DFT results

- Ba3CdIn2 (P-3m1): r2SCAN, from the optical spectrum plasma frequency of the Drude term 3.76 eV
- CuHfSi2 (P4/nmm): r2SCAN+rVV10 calculated bandgap energy 0.00 eV